Simulation summary

Calculations on substitutional Mg on the Ni site at the Σ3 (112)[11̄0] symmetric tilt grain boundary of CsCl-type NiAl (one solute atom per 0.80 nm²) with RPBE (remark: not checked against measurements) yield an E_seg at the most stable segregation site, relative to a substitutional site in bulk NiAl (negative if bound) of -0.43 eV.